Computed values

## In3P2As (space group Imm2), (100) surface, 8.3 Å film
PET-OMat-S (machine-learned potential) results
surface formation energy: 0.52 J/m²

## polar orthorhombic HfO2(100) surface (space group Pca21, No. 29), 7.8 Å thick film
PBEsol results
EA: 3.17 eV
observed: HfO2 (phase not stated): electron affinity 2.5 eV